DFT results

With hybrid DFT (HSE06), we obtain for a (100)-oriented surface of BaIr4In6 in I-42m (10.5 Å thick) a density of states within about 0.2 eV of the Fermi level of 0.458 states/eV per atom.

With DFT (r2SCAN), we obtain for a (100)-oriented surface of LaYBC2 in I4mm (11.2 Å thick) a density of states within about 0.2 eV of the Fermi level of 0.442 states/eV per atom.